Calculated properties

Calculations on the band of the rock of CH3 bonded to Si (mixed with the motion of the slab's own bonds; the 3rd highest in wavenumber of 3 such; one mode per cell) at the reacting site before the step O-SiMe3* + AlCl3 → O-AlCl2* + SiMe3Cl (earlier: SiMe3(NMe2) binds at O-H and loses NMe2 as HNMe2) on low-cristobalite SiO<sub>2</sub>(101) (single-silanol coverage: 4.9 nm⁻²) (1.6 nm² cell) with r²SCAN+rVV10 (remark: such values missed their lab check in r2SCAN+rVV10; less sure, as it couples to atoms that were held) yield a harmonic frequency of 665 cm⁻¹ and an ω<sub>harm</sub> (D in place of H) of 501 cm⁻¹.